Computed values

crystal  space group  case  functional  remark  ionization potential [eV]
Ba2InO3Cl  P4/nmm  (100) surface, 10.5 Å film  HSE06 hybrid DFT  -  5.29
H1 K1 Sn1  P2_1/m  (010) face, slab thickness = 11.4 Å  DFT (PBEsol)  -  3.01
ordered PbSe0.5Te0.5  P2/m  (110) face, slab thickness = 3.8 Å  DFT (PBEsol)  -  4.20
ordered NaCl0.8Br0.2  C2/m  (110) face, slab thickness = 15.1 Å  DFT-LDA  -  6.57
Cs2TiClBr5  I4mm  (100) surface, 14.9 Å film  DFT-LDA  -  6.60
In1 Se2 Y1  R3m  (11-20) face, slab thickness = 8.1 Å  r2SCAN meta-GGA  -  4.65
Hf3 S3 Se2 Te1  -  neutral missing S atom in a sheet, 36 atoms per supercell  HSE06 hybrid DFT  doubtful  4.66
As2 K2 Pb1 Sn1  P3m1  (11-20) face, slab thickness = 4.2 Å  rev-vdW-DF2  -  3.58